Computed values

We ran HSE06 (relaxed in HSE06) on oxygen vacancy (V_O) in amorphous gallium tin oxide with Ga:Sn = 1:1 (E$_F$ = E$_{CBM}$, μ = ½E(O$_2$)) (remark: a learned potential made the glass; not checked against measurements; some of its traps are shallow in r2SCAN, and may ionise in a larger cell; at some sites another trap is over 1 eV lower) and found that its standard deviation over sites of the formation energy (charge 0) is 0.56 eV.

We ran r²SCAN+rVV10 on an O vacancy near the interface of a-Al$_2$O$_3$ on ML WSe$_2$ (4.8 Å from interface 1 in a-Al$_2$O$_3$, coordinated by 3 Al) (remark: one site in one model; a metastable level in HSE06; includes a wider rearrangement of the stack; a lower structure may be missing; the same calculation in HSE06 missed its lab check) and found that its transition level above valence band of monolayer WSe2 (+2/+1) is 1.41 eV.

When an O atom (bonded to 2 In and 1 Ga; 3.60 Å from the defect) at an O vacancy holding one H (charge +1; as H on metal; the missing O was bonded to 2 In and 2 Zn; nearest metals Zn at 1.7 Å, Zn at 1.8 Å, In at 2.5 Å, In at 2.7 Å and Zn at 3.6 Å) in amorphous In-Ga-Zn oxide (In:Ga:Zn = 3:1:1) is calculated with HSE06 on r²SCAN geometries (remark: such values missed their lab check; a learned potential made the glass), the quadrupole coupling C_Q of ¹⁷O is 6.28 MHz.

When the aqueous equilibrium [WOF(OH)2(H2O)2] ⇌ [WOF(OH)3]⁻ + H2O + H⁺ is calculated with ωB97M-V/C-PCM//B3LYP-D4 with no outer waters and a literature proton hydration energy (remark: the same calculation in ωB97M-V/SMD missed its lab check), the pKa at 25 °C is -1.1.

When a Ge dangling bond (backed by two Ge and one O) with added SH near the interface of HfO2 on Ge(001) (0.3 Å into the Ge from interface 2, the lower (001) face of Ge against HfO2) is calculated with HISS (remark: one site in one model; shallow levels aren't counted; a lower structure may be missing; the passivant also bonds to other atoms; a nearby site is lower; a lower state of another sort isn't counted), the stable charge with the Fermi level at the VBM of Ge is 2 e and the stable charge with the Fermi level at the CBM of Ge is 0.00 e.

When a Li-for-Al substitution in 2H-aluminium nitride (charge -1, spin 1/2, about C3v symmetry, nucleus: N with 4 Al at 1.89 to 1.91 Å, 2.88 Å from the atom with the most spin, mean of 3 alike) is calculated with HSE06, the net p spin on the atom (in its PAW sphere) is 0.030 electrons.

When the band of the antisymmetric Hf-N stretch of N bonded to two C and Hf (mixed with the rock of CH3 bonded to N; symmetric N-C stretch of CH3 bonded to N; one mode per cell) at the reacting site after the step Zn-O-H* + Hf(NMe2)4 → Zn-O-Hf(NMe2)3* + HNMe2 (earlier: ZnMe2 binds at O-H and loses Me as CH4, then H2O replaces the grafted group's Me with OH, releasing CH4) on α-cristobalite SiO2(101) with 4.9 single silanols per nm² (1.6 nm² cell) is calculated with rev-vdW-DF2 (remark: not checked against measurements; the product may have lower forms), the infrared intensity (per cell, field normal to the surface) is 2.3 km/mol.

When a defect pair of a N-for-C substitution and a S-for-C substitution in 4H-carborundum (4H phase, S = 1/2 center at the C h site and C k site, net charge 0 e, local symmetry close to Cs) is calculated with DD-PBE0 on HSE06 geometries (remark: probably depends on the cell's size), the net spin on all the C atoms is 0.30 electrons, the net spin on all the N atoms is 0.00 electrons, the net spin on all the S atoms is 0.02 electrons and the net spin on all the Si atoms is 0.68 electrons.

When the reaction Ru(acac)3* → Ru(CH$_3$C(O)CHC(CH$_2$)O)(acac)2* + H* on Ru(10$\bar{1}$5) precovered with 5.9 CO per nm² (1.69 nm² cell, acac: acetylacetonate) is calculated with harmonic transition-state theory on rev-vdW-DF2 (remark: this method missed its lab check on clean surfaces' barriers; any barrier to entering the layer is left out; may be too fast, as any rise to the separated fragments isn't counted), the log10 of the reaction probability per collision from the gas (300 °C, if the layer doesn't block it) is 0.0.

When a defect pair of a Lu-for-Hf substitution and an Y-for-Hf substitution in m-hafnium(IV) oxide (charge 0, atom: Y with 7 O at 2.16 to 3.02 Å, part of the defect) is calculated with PBEsol ΔSCF on r²SCAN geometries (remark: such values missed their lab check, which had only other elements), the core-level Y 3d binding-energy shift (relative to Y on Hf's site at charge -1) is 0.51 eV.

When Lu-doped tetragonal (P42/nmc) HfO$_2$ with Lu on 6.25% of cation sites and compensating vacancies on 1.56% of O sites (epitaxially strained to the (001) plane of the polar phase at -2% biaxial strain, in its own lowest-energy orientation, single Hf$_{30}$Lu$_2$O$_{63}$ SQS) is calculated with PBEsol (remark: not checked against measurements), the shortest edge of the pseudocubic cell is 4.928 Å, the middle edge of the pseudocubic cell is 5.102 Å and the longest edge of the pseudocubic cell is 5.131 Å.

We ran ωB97M-V//r²SCAN+rVV10 on the ligand transfer F* + AlCl(CH3)2 → Cl* + AlF(CH3)2, which hands Cl to a top La atom (originally bonded to 9 F; already with 1 Cl in place of as many F) on LaF3(0001) (1.33 nm² cell) (remark: not checked against measurements) and found that its adsorption energy before reaction (negative if bound) is -1.85 eV.

We ran r2SCAN on an Er-for-W substitution in tungstia (WO$_3$) in P2$_1$/c (remark: this charge state isn't settled) and found that its distance from the Er atom to its nearest neighbour, O (charge +1) is 2.10 Å, its displacement of the Er atom from the lattice site (charge +1) is 0.20 Å, its distance from the Er atom to its nearest neighbour, O (charge 0) is 2.10 Å, its displacement of the Er atom from the lattice site (charge 0) is 0.45 Å, its distance from the Er atom to its nearest neighbour, O (charge -3) is 2.11 Å and its displacement of the Er atom from the lattice site (charge -3) is 0.07 Å.

We ran HSE06-D3(BJ)//r²SCAN+rVV10 on the reaction SiCl3* → SiCl2* + Cl* (decomposition of an adsorbed fragment; the group's Cl moves to a surface Ge atom that is bonded to its site, and its Si atom bonds to a surface Ge atom that is bonded to its site) at neighbouring atoms of two dimers in one row (Ge-SiCl3 and Ge-Cl) on otherwise clean germanium (001)-(2×1) surface (in-plane supercell area 2.56 nm²) (remark: not checked against measurements; a state with two lone dangling bonds may have a lower, spin-polarized form) and found that its reaction energy is 0.42 eV.

When Ba-alloyed rock-salt CaO containing 4 Ba in place of Ca per 16 formula units (stress-free P1 structure, one SQS configuration, axes of the pseudocubic cell with a ≤ b ≤ c) is calculated with r²SCAN+rVV10 (remark: not checked against measurements), the lattice constant a is 4.953 Å, the lattice constant b is 4.987 Å, the lattice constant c is 5.026 Å, the volume per formula unit is 31.03 Å³ and the largest deviation of a cell angle from 90° is 0.8 degrees.

When Ni in place of one Si atom in the top plane of the Si-terminated C49-TiSi2(021) surface (axes a < c < b, Ni relaxes off the site) is calculated with RPBE on rescaled rev-vdW-DF2 geometries (remark: the same calculation in rev-vdW-DF2 missed its lab check on pure metals; the real surface would probably be partly covered by its own adatoms; reference state: not fully relaxed), the segregation energy (from the like site 5.4 Å deep, negative if this site is favored) is -0.05 eV.